First-principles data

r2SCAN gives BeCuP [F4̄3m] a hole mass (harmonic mean over directions) of 0.266 m_e.
PBEsol+D3(BJ) gives BrCl₂CsHg [P2₁/m] (remark: doubtful) a hole mass (harmonic mean over directions) of 1.811 m_e.
r2SCAN predicts that CaCu₂Te₂ [P3̄m1] has an electron effective mass of 0.42 m_e.
vdW-DF2 gives CuInNi₂ [P4/mmm] a volume of 14.7 Å³/atom.
PBEsol gives CdZn3S4 [R3m] (at 3 GPa) a volume of 19.7 Å³/atom.
MACE-MPA-0+D3(BJ) (machine-learned potential) predicts that AgBa₂Cd₂CuS₅ [Cm] (+0.75% biaxial strain in the (001) plane) has a volume of 23.5 Å³/atom.
rev-vdW-DF2 predicts that Ge4SSe3 [R-3m] has a volume of 22.4 Å³/atom.
SCAN0 gives wurtzite beryllium sulfide (-0.75% biaxial strain in the (11-20) plane) a calculated smallest direct gap of 7.255 eV, an energy relative to the unstrained cell of 1.208 meV/atom and a mean in-plane stress, positive in tension of -1.829 GPa.
SevenNet-l3i5 (machine-learned potential) gives CuIn₂ [Fm3̄m] a lowest optical phonon at the zone centre (negative if imaginary) of 90.95 cm⁻¹.
r2SCAN gives Cu3VS3Se [R3m] (+1.5% uniaxial strain along [11-20], other dimensions held) a lowest optical phonon at the zone centre (negative if imaginary) of 87.59 cm⁻¹, a mean electronic relative permittivity of 6.975 and a long-wavelength refractive index (mean over directions) of 2.641.
LDA predicts that ordered Ba₀.₂₅Ca₀.₇₅Si₂ [R32] has a formation energy of -0.44 eV/atom.
LDA gives Mo₃S₃SeTe₂ [Cm] (remark: doubtful: it includes the strain energy of another functional's geometry) a formation energy of -0.75 eV/atom.
HSE06 predicts that Ca₂O₅W [C2/c] has an electron effective mass of 0.97 m_e.
PBEsol predicts that MoO₆RbS [P312] (remark: doubtful) has an elastic constant C44 of 13.59 GPa, a Poisson's ratio (Hill average) of 0.325, a longitudinal speed of sound in a polycrystal of 5.121 km/s, a transverse speed of sound in a polycrystal of 2.609 km/s and an elastic Debye temperature of 356.2 K.
LDA predicts that HfSe [P6₃/mmc] has a formation energy of -1.25 eV/atom.
r2SCAN gives chalcopyrite copper gallium diselenide (-0.5% biaxial strain in the (100) plane) a lowest optical phonon at the zone centre (negative if imaginary) of 64.80 cm⁻¹.
optB88-vdW predicts that CsCl-type AlPd (remark: without LO-TO splitting) has a highest zone-center phonon of 213 cm-1.
HSE06+D3 gives Ca2In2S5 [P-3m1] (+0.8% biaxial strain in the (0001) plane) (remark: without LO-TO splitting) a highest zone-center phonon of 422 cm-1.
AM05 predicts that CuSn5 [Cmmm] (on the lattice of AgSn5) has a density of states within about 0.2 eV of the Fermi level of 0.511 states/eV per atom.
DD-RSH-CAM predicts that cadmium cyanamide (CdCN₂) [R3̄m] (+1.6% biaxial strain in the (11-20) plane) has a calculated smallest direct gap of 4.342 eV.
PBEsol predicts that Bi₄Rh₄S₃Se [R3] has a volume of 19.5 Å³/atom.
r2SCAN gives AgBi₂In₂Pd [F222] a lowest optical phonon at the zone centre (negative if imaginary) of 38.27 cm⁻¹.
LDA predicts that Hg₃Se₄Te₂Zn₃ [Cm] (remark: doubtful: it includes the strain energy of another functional's geometry) has a formation energy of -0.32 eV/atom.
r2SCAN gives Hg₂Mg₃S₆Zn [Cm] a hole mass (harmonic mean over directions) of 0.456 m_e, a highest zone-centre vibration of the computed cell of 361.8 cm⁻¹ and an energy of mixing from HgZn2S3 and HgMg2S3 in the R3m structure of 4.240 meV/atom.